DFT results

SiB₂C₄SOClF₂₇ (space group P1), (120) surface by r2SCAN+D4 => specific surface energy 0.1 J/m2